DFT results

When Ba2GeO2Te2 (P21/m) is calculated with HSE03, the computed band-gap energy is 1.31 eV.